r2SCAN+U gives WFeNaK₃O₈ (space group P3m1) a computed minimum vertical gap between the valence and conduction bands of 2.22 eV.
r2SCAN+rVV10 predicts that In₆HgTe₄(102̄) surface (space group P1̄) has an E_surf of 0.4 J m⁻².
r²SCAN predicts that TcGa₁₄SiN₁₆ (space group Cm) has a density of 6.01 g cm⁻³, an energy above the convex hull of competing phases of 131 meV per atom and a cohesive energy of the solid of 4.52 eV atom⁻¹.
r²SCAN predicts that SrLa2Rh4As4 (space group Pmmm) has a cell volume per atom of 21 Å3/atom.